Calculated properties

Q: What does PET-MAD-S 1.6+D3(BJ) (machine-learned potential) give for CdBe3S3Se (P3m1)?
A: The elastic constant C44 is 32.74 GPa, the Poisson's ratio (Hill average) is 0.276, the longitudinal speed of sound in a polycrystal is 5.972 km/s, the transverse speed of sound in a polycrystal is 3.320 km/s and the elastic Debye temperature is 425.9 K.

Task: estimate the DFT-LDA result for HfMoN (Pm).
Answer: density of states within about 0.4 eV of the Fermi level 0.500 states/eV per atom

Task: estimate the GGA-PBE result for TaNbAsP (Cm).
Answer: volume 16.8 Å³/atom

Q: What does LAK give for Li2MnN2 (P-3m1)?
A: The net magnetic moment is 0.60 μB/atom.